When cubic zinc-blende ZnO with 25% of the cations substituted by Na and 25% by Al (unstressed, disorder represented by a single Zn₂₄Na₁₂Al₁₂O₄₈ quasirandom cell) is calculated with PBEsol (remark: not checked against measurements), the E − Ewz is 27.7 meV per formula unit. We ran LDA on cubic zinc-blende AlN with 8.33% of the cations substituted by In and 8.33% by La (unstressed, disorder represented by a single Al₄₀In₄La₄N₄₈ quasirandom cell) (remark: not checked against measurements) and found that its E − Ewz is 43.8 meV per formula unit.